compound; symmetry; method; remark; calculated electronic band gap [eV]
Tl3U3SnS8; R-3m; HSE06; -; 0.70
K2UO2Br4; C2/m, monoclinic; r2SCAN+rVV10; -; 2.19
CaMg5In6; Immm; r2SCAN; -; 0.00
Na3Pb2PaSe6; C2/m; HSE06; -; 2.23
Sr2Ca2CoFe3O12; Pm, monoclinic; HSE06; -; 0.00
Sr2O(OH)2; P-3m1; HSE06; -; 5.06
La4PdS7; C2/m, monoclinic; HSE06; -; 0.57
Ag2Cr3TaS8; Pm, monoclinic; r2SCAN; -; 0.00
ZrV6Ge6; P6/mmm, hexagonal; r2SCAN; -; 0.00
K2EuIrO6; Fm-3m; HSE06; -; 0.42
RbNa3Be4Cl12; R32, rhombohedral; HSE06; -; 6.92
BaNbS4; C2/c, monoclinic; r2SCAN+rVV10; -; 0.00
Ag2CrF8; P-1, triclinic; HSE06; -; 1.94
Zr3Fe2Rh; P4/mmm; r2SCAN; -; 0.00
Tl4Nd3DyS8; R-3m; HSE06; 4f levels left out; 2.06
Cd3TeSe2; Fdd2, orthorhombic; r2SCAN+rVV10; -; 0.99
Co2Ga2Sn; P-3m1, trigonal; HSE06; -; 0.00
BaAuAl3; Cmcm, orthorhombic; r2SCAN; -; 0.00
NaSrInBr4; Imma; HSE06; -; 3.53
β-CsPbBr3; -; r2SCAN+rVV10; -; 2.09
ScHCl2; P6_3/mmc, hexagonal; HSE06; -; 4.17
CsTl3Br4; Cmmm, orthorhombic; HSE06; -; 3.30
FrSO3F; P2_1/c, monoclinic; r2SCAN; -; 5.93
CuZn2IrO6; P2_1/c, monoclinic; r2SCAN+U; -; 0.00